Computed values

GGA-PBEsol run on ZnGa4P4S (#160) (remark: without LO-TO splitting) finished: top zone-centre optical mode = 378 cm⁻¹
GGA-PBEsol run on Sr2Ag2SiGe (#99) (remark: without LO-TO splitting) finished: top zone-centre optical mode = 233 cm⁻¹